Simulation summary

1. NiAl(110)-supported Co_4 cluster (bare support), lowest-energy 3D or upright configuration: r2SCAN+rVV10 shortest Co-Co distance within the cluster 2.30 Å, shortest distance to a surface Ni atom 2.36 Å, net Bader charge on the cluster -0.61 e, net Hirshfeld spin moment on the cluster 8.2 μB, adhesion energy against the free cluster frozen in this shape (positive if bound) 7.65 eV